{"compound": "ordered Hg0.5Zn0.5Te", "space_group": "P-4m2, no. 115", "method": "PBEsol", "lowest ω_opt(Γ) (< 0 if imaginary) [cm^-1]": 19.67}
{"compound": "Ga3AlPN3", "space_group": "Pm, no. 6", "method": "SG4", "lowest ω_opt(Γ) (< 0 if imaginary) [cm^-1]": 88.41}
{"compound": "K3O4Cl", "space_group": "I4/mmm, no. 139", "method": "PBEsol", "lowest ω_opt(Γ) (< 0 if imaginary) [cm^-1]": 41.74}
{"compound": "MgWF6", "space_group": "Fm-3m, no. 225", "method": "r2SCAN", "lowest ω_opt(Γ) (< 0 if imaginary) [cm^-1]": -29.11}
{"compound": "BN", "space_group": "P-6m2, no. 187", "system": "+0.5% uniaxial strain along [0001]", "method": "r2SCAN+rVV10", "lowest ω_opt(Γ) (< 0 if imaginary) [cm^-1]": 53.43}
{"compound": "TiMn2Ga", "space_group": "Fm-3m, no. 225", "method": "PBEsol", "remark": "doubtful", "lowest ω_opt(Γ) (< 0 if imaginary) [cm^-1]": 215.2}
{"compound": "PbTiO3", "space_group": "P21/m", "method": "r2SCAN", "lowest ω_opt(Γ) (< 0 if imaginary) [cm^-1]": 44.80}
{"compound": "CaTa2O6", "space_group": "P-31m, no. 162", "method": "LDA", "lowest ω_opt(Γ) (< 0 if imaginary) [cm^-1]": -29.16}
{"compound": "TaNi", "space_group": "Cmcm, no. 63", "method": "PET-OMat-S (machine-learned potential)", "lowest ω_opt(Γ) (< 0 if imaginary) [cm^-1]": 95.93}
{"compound": "ordered Rb0.5K0.5Br", "space_group": "Fm-3m, no. 225", "system": "on the lattice of RbKCl2", "method": "HSE06", "lowest ω_opt(Γ) (< 0 if imaginary) [cm^-1]": 105.1}
{"compound": "HgZnSn2Sb4", "space_group": "I-4", "method": "PBEsol", "lowest ω_opt(Γ) (< 0 if imaginary) [cm^-1]": 30.54}
{"compound": "Sr2CaAu", "space_group": "Amm2, no. 38", "method": "PET-OMat-S (machine-learned potential)", "lowest ω_opt(Γ) (< 0 if imaginary) [cm^-1]": 59.47}
{"compound": "CdTa3B8", "space_group": "P6/mmm, no. 191", "method": "PBEsol", "lowest ω_opt(Γ) (< 0 if imaginary) [cm^-1]": -66.29}
{"compound": "Hf3ScP4", "space_group": "P3m1, no. 156", "method": "PBEsol", "lowest ω_opt(Γ) (< 0 if imaginary) [cm^-1]": 84.66}
{"compound": "BaSr2Zn3O6", "space_group": "C2, no. 5", "system": "at 6 GPa", "method": "r2SCAN", "lowest ω_opt(Γ) (< 0 if imaginary) [cm^-1]": 64.37, "mean electronic dielectric constant ε_∞": 3.749, "n_∞ (orientational average)": 1.936}
{"compound": "RuCo3Ni2", "space_group": "P3m1, no. 156", "method": "PET-OMat-S (machine-learned potential)", "lowest ω_opt(Γ) (< 0 if imaginary) [cm^-1]": 77.19}
{"compound": "Rb2TeSOF4", "space_group": "Cm", "method": "PBEsol", "lowest ω_opt(Γ) (< 0 if imaginary) [cm^-1]": 43.14, "mean electronic dielectric constant ε_∞": 2.670, "n_∞ (orientational average)": 1.634}
{"compound": "GdGa3O6", "space_group": "R3", "system": "+2.4% uniaxial strain along [0001], other dimensions held", "method": "PBEsol", "lowest ω_opt(Γ) (< 0 if imaginary) [cm^-1]": 122.4}
{"compound": "ScInS2", "space_group": "R-3m, no. 166", "method": "PET-OMAD-S (machine-learned potential)", "lowest ω_opt(Γ) (< 0 if imaginary) [cm^-1]": 51.42}
{"compound": "Mg3SnSe4", "space_group": "P4/mmm, no. 123", "system": "on the lattice of Mg3SnS4", "method": "PBEsol", "lowest ω_opt(Γ) (< 0 if imaginary) [cm^-1]": 44.27}
{"compound": "ordered InTe0.5Se0.5", "space_group": "P4mm, no. 99", "method": "optB88-vdW", "lowest ω_opt(Γ) (< 0 if imaginary) [cm^-1]": 35.87}
{"compound": "Hg2MgSTe2", "space_group": "Cm, no. 8", "method": "r2SCAN", "lowest ω_opt(Γ) (< 0 if imaginary) [cm^-1]": 19.95}
{"compound": "AlGa3N3As", "space_group": "Cm, no. 8", "method": "r2SCAN", "lowest ω_opt(Γ) (< 0 if imaginary) [cm^-1]": 81.97}
{"compound": "ordered In0.5Ga0.5BN2", "space_group": "Amm2, no. 38", "system": "+3.6% uniaxial strain along [010]", "method": "PBEsol", "lowest ω_opt(Γ) (< 0 if imaginary) [cm^-1]": -167.3, "mean electronic dielectric constant ε_∞": 6.441, "n_∞ (orientational average)": 2.538}